Computed values

Task: estimate the r2SCAN on r2SCAN+rVV10 geometries result for a surface Mo atom (bonded to 10 Mo, and to Cl of the adsorbate; 0.1 Å above the adsorbate-free surface's top heavy atom; one of 8 alike) beside the adsorbed product of the step TiCl2* → TiCl* + Cl* (earlier: TiCl4 dissociates at its bond to Cl, then the fragment gives Cl to the face) on clean Mo(110) surface (coverage 0.89 per nm²) (remark: the product may have lower forms).
Answer: ground-state q_Bader(Mo) 0.14 e, q_Bader(Mo) with the core hole (hole charge included) -0.29 e and full span of initial-state Mo 3d5/2 XPS shifts within the set of like atoms (highest − lowest) 0.06 eV